a-SiO2, one H2 molecule, bottleneck of one cell, ring = 6 Si + 6 O, d(bottleneck center–nearest atom) = 2.3 Å in the unperturbed host, guest–host d_min = 2.42 Å for H···O
functional: rev-vdW-DF2 on r2SCAN+rVV10 geometries
remark: not checked against measurements; a learned potential made the glass
activation energy of permeability (peak of the lowest-barrier path across the glass, gas-phase reference): 0.31 eV
ETS − E_min for diffusion (TS: highest point of the easiest path through the glass, min: lowest-energy site): 0.45 eV